{"compound": "C28H22Cl4O4", "space_group": "P-1", "method": "r2SCAN+rVV10", "E(VB) − E(VB−1) [eV]": 0.39}
{"compound": "Ba2ScPd7P3", "space_group": "I-4m2", "method": "DFT (r2SCAN)", "E_f [eV per atom]": -0.89}
{"compound": "YIr2GeSi", "space_group": "P4/nmm", "method": "DFT (r2SCAN)", "plasma frequency [eV]": 4.02, "r.m.s. Fermi speed [×10⁵ m/s]": 5.21, "ρλ [×10⁻¹⁶ Ω m²]": 16.7, "minimum unscreened plasma frequency [eV]": 2.01, "Drude plasma energy (maximum over directions) [eV]": 4.71, "best-axis ρλ [×10⁻¹⁶ Ω m²]": 12.4}
{"compound": "MgIn12Bi6", "space_group": "R-3m", "method": "r2SCAN+rVV10", "DOS at EF [per eV per atom]": 0.53}
{"compound": "Ca3Mg4Ge4", "space_group": "Immm", "method": "DFT (r2SCAN)", "E_f [eV per atom]": -0.58}
{"compound": "Sc12Ni6Au", "space_group": "Im-3", "method": "DFT (r2SCAN)", "3d-projected electron count per Sc site in the occupied bands": 1.9, "centre of gravity of the occupied Sc 3d states with respect to the Fermi energy [eV]": -1.45, "3d-projected electron count per Ni site in the occupied bands": 8.9, "centre of gravity of the occupied Ni 3d states with respect to the Fermi energy [eV]": -2.23, "5d-projected electron count per Au site in the occupied bands": 9.5, "centre of gravity of the occupied Au 5d states with respect to the Fermi energy [eV]": -4.79}
{"compound": "Cs2AgAlCl6", "space_group": "P-3m1", "method": "r2SCAN + spin-orbit coupling", "valence-band spin splitting Δv [meV]": 0.00, "VB spin-splitting coefficient α [eV Å]": 0.00, "spin-orbit-induced spin splitting in the conduction band [meV]": 0.00, "conduction-band spin-splitting coefficient α [eV Å]": 0.00}
{"compound": "Na2FeN2", "space_group": "Ibam", "method": "DFT (r2SCAN)", "minimum iron–nitrogen bond distance d_min [Å]": 1.86, "minimum sodium–nitrogen bond distance d_min [Å]": 2.40}